Simulation summary

Q: What does HSEsol give for the (001) facet of CrPd4 in I4/m, No. 87 (slab thickness = 7.7 Å) (remark: not the ground state; doubtful: it includes the strain energy of another functional's geometry)?
A: The E_surf is 1.65 J/m².